Calculated properties

- ordered Hf<sub>0.75</sub>Ti<sub>0.25</sub>O<sub>2</sub> (space group #121), +2.4% uniaxial strain along [110], other dimensions held: PET-MAD-S 1.6 (machine-learned potential) E<sub>strain</sub> 5.804 meV per atom, uniaxial tensile stress (negative in compression) 7.016 GPa
- BaSrTi<sub>2</sub>O<sub>6</sub> (space group #8), +4.5% biaxial strain in the (001) plane: PBEsol E<sub>strain</sub> 23.73 meV per atom, mean in-plane stress σ<sub>∥</sub> (positive = tensile) 6.181 GPa
- δ-AuSn (space group P63/mmc), +2% uniaxial strain along [1-100], other dimensions held: PW91 density of states within about 0.2 eV of the Fermi energy 0.338 states/eV per atom, average band velocity magnitude at E<sub>F</sub> 11.18 10⁵ m/s
- KBiNb<sub>2</sub>O<sub>6</sub> (space group #123): PBEsol ΔH<sub>f</sub> -2.1 eV atom⁻¹